[r2SCAN+rVV10] alpha-cristobalite SiO2 (101) surface carrying 4.9 × 10¹⁴ single silanols/cm², band of the O-H stretch of weakly hydrogen-bonded OH bonded to Hf and Si (one mode per cell) at the reacting site after the step O-HfCl3* + H2S → O-HfCl2(SH)* + HCl (earlier: HfCl4 binds at O-H and loses Cl as HCl), supercell cross-section 1.6 nm² (remark: such values missed their lab check in r2SCAN+rVV10; the product may have lower forms): harmonic wavenumber = 3594 cm-1, harmonic wavenumber with D in place of H = 2617 cm-1